DFT results

Calculations on a SrMg2P2(11-20) slab in P-3m1, trigonal (slab thickness = 8.6 Å) with DFT-r2SCAN yield a valence band maximum below the vacuum level of 4.4 eV.
With DFT-PBEsol, we obtain for SrInGeH in P3m1, trigonal a bulk modulus K of 46 GPa.
With DFT-PBEsol, we obtain for a Pb_Sn center in HfRh6Sn in P4/mmm, tetragonal (1 in every 4 substituted) an energy of substitution of 1.3 eV.
Calculations on an ordered GaP0.6Sb0.4(100) slab in Imm2, orthorhombic (slab thickness = 8.1 Å) with DFT-PBEsol yield a valence band maximum below the vacuum level of 5.0 eV.
With r²SCAN+D3(BJ)-ATM, we obtain for the (001) surface of GaNbO4 in P2/c (9.9 Å film) an electron affinity of 4.2 eV.
Calculations on Fe2PtNi in I4/mmm with DFT-PBEsol yield a vL (polycrystal) of 5.348 km/s, an aggregate shear-wave velocity VS of 2.837 km/s and a Debye temperature from elastic constants of 410.8 K.
Calculations on a neutral V_Ni center in Ti3Mo2Ni in P4/mmm, tetragonal (cell size N_atoms = 24) with DFT (LDA) yield a density of states within about 0.4 eV of the Fermi energy of 1.214 states/eV per atom.
Calculations on a ScBi2S4Cl(010) slab in C2/m, monoclinic (slab thickness = 7.8 Å) with HISS yield a calculated min. direct gap of 2.988 eV.